First-principles data

[PBE0-D3(BJ)//ωB97X-D3(BJ)] gas-phase dissociative ionization e⁻ + AcOnBu → CH3CH2CH2CH2O + CH3CO⁺ + 2 e⁻, parent molecule: butyl acetate: thermochemical reaction threshold ΔE(0 K) = 11.14 eV
[LAK] In3AgZr5 [P63/mcm], r²SCAN geometry: Fermi velocity averaged over the Fermi surface = 3.18 ×10⁵ m/s
[CCSD(T)//ωB97X-D3(BJ)] reaction VF3(g) → VF2(g) + F(g) (remark: not checked against measurements): BDE at 0 K = 5.23 eV
[r²SCAN on r²SCAN+rVV10 geometries] Y on the Hf sublattice paired with a missing O atom at the 180° ferroelectric domain wall on (010) in polar orthorhombic (Pca2₁) Hf0.5Zr0.5O2, for a complex in the +1 charge state at (0, 0, 0) and (0.25, -0.25, -0.25) of the nonpolar parent cell, one per 53 Å² of wall, 3-fold oxygen site, cation layers alternating along c, tetragonal distortion inverted, polar layers in registry, Pbca-like wall advancing as O moves through the cation plane (remark: not checked against measurements; the defect partly reverses its neighbours; the defect changes its form as the wall passes; a layer can be half reversed, so the wall's places are only nominal; the defect's form is only metastable; a lower path may be missing; a well on the path isn't counted; an upper bound; uncorrected for its images' field, which can attract the wall): domain-wall step barrier through the defect, easier direction = 1.237 eV, barrier to the wall stepping through the defect in the less favorable direction = 1.256 eV, overall DW propagation barrier across the defect site (easier direction) = 1.305 eV, overall energy barrier for the domain wall to pass the defect, harder direction = 1.413 eV